compound, symmetry, case, theory, remark, log10 of the vacancies per host atom needed to trap half of the He (100 °C), log10 of the vacancies per host atom needed to trap half of the He (400 °C), log10 of the vacancies per host atom needed to trap half of the He (800 °C)
MoN (molybdenum mononitride), "Pnma, #62", He bound to the Mo vacancy, RPBE on rescaled r2SCAN geometries, not checked against measurements, -45.2, -25.4, -16.2
Ni3Al (trinickel aluminide), "Pm-3m, #221", He bound to the Ni vacancy, RPBE on rescaled r2SCAN geometries, "not checked against measurements; run without spin, though r2SCAN would give the crystal moments", -31.0, -17.2, -10.7